Calculated properties

## a Ga dangling bond (backed by two As and one O) near the interface of Al2O3 on cation-terminated In0.5Ga0.5As(001), 0.5 Å into the In0.5Ga0.5As from interface 1, the upper cation-terminated (001) face of In0.5Ga0.5As against Al2O3, total charge 0, reaction: among the atoms of Ga• + NH3, a step that breaks N-H and forms Ga-H and Al-O
DFT-r2SCAN results
remark: one path at one site in one model; a more direct path may be much lower; not checked against measurements
energy of the transition state relative to the neutral dangling bond alone and NH3 in the gas: 1.09 eV